An O vacancy (charge +1; the missing O was bonded to 2 In and 1 Zn; nearest metals In at 1.9 Å, In at 2.2 Å, Zn at 2.5 Å, Ga at 3.4 Å and Ga at 3.6 Å) in amorphous InGaZnO4 (a-InGaZnO4) was studied in HSE06 (remark: not checked against measurements; a learned potential made the glass), where its E(q) − [E(q+1) + E(q−1)]/2 (positive means charge state q is never stable) equals 0.87 eV.